Simulation summary

Formula  Symmetry  Theory  Remark  Result
lithium iron fluoride (Li₃FeF₆)  C2/m  r2SCAN+U  the magnetic order is undecided  total magnetic moment per atom 0.50 μ_B/atom
Sr2CuO2Br2  I4/mmm  r2SCAN+rVV10  -  volumetric mass density 5.26 g/cm3; atomization energy per atom 4.62 eV atom⁻¹